r²SCAN gives the (101) ordered Mg0.4Hg0.2Zn0.4Se surface (No. 5) a specific surface energy of 0.42 J/m². r²SCAN predicts that the (101) surface of Zr2NbC2 (C2/m) has a specific surface energy of 2.07 J/m². r²SCAN gives the (061) ScGe2 surface (No. 63) (remark: perhaps lowered by a distortion) a specific surface energy of 1.18 J/m². r²SCAN predicts that the (221) LaPd3S4 surface (No. 223) has a specific surface energy of 0.89 J/m². r2SCAN+D4 predicts that the (0001) AlGeTe3 surface (No. 148) has a specific surface energy of 0.12 J/m². r²SCAN predicts that the (001) surface of Sc3Ir4Al (Pmmm) has a specific surface energy of 2.13 J/m². r²SCAN gives the (332) Mo2Be surface (No. 140) a specific surface energy of 3.28 J/m². r²SCAN predicts that the (10-13) YZnGe surface (No. 194) has a specific surface energy of 1.31 J/m². r²SCAN gives the (001) surface of SrNi2P4 (Fddd) (no spin) a specific surface energy of 0.83 J/m². r²SCAN gives the (001) Ti3GaC surface (No. 63) a specific surface energy of 2.28 J/m². r2SCAN+rVV10 gives the (100) surface of Y6Ir5 (C2/m) a specific surface energy of 1.18 J/m². r²SCAN predicts that the (101) CuPdO2 surface (No. 53) has a specific surface energy of 1.42 J/m².